{"formula": "interstitial N at the coincidence interface of Si-terminated CoSi2(111) with two sheets of graphene", "case": "1.10 nm² per solute atom, 3:7 coincidence of surface unit cells, 10.9° in-plane rotation, strain in graphene of 0.1% and 0.1%", "xc": "r²SCAN+rVV10", "remark": "not checked against measurements; an idealized interface, with no sites tried inside the graphene", "free-surface segregation energy from an interstitial site in bulk CoSi2 (negative if bound) (solute on the graphene fracture surface) [eV]": 2.86}